{"compound": "TaNbO5", "space_group": "#5", "method": "r2SCAN", "magnetic moment [μB/atom]": 0.00}
{"compound": "Pd5Tl3", "space_group": "#57", "system": "neutral Pd vacancy, under palladium-rich conditions", "method": "r2SCAN", "formation energy [eV]": 0.00}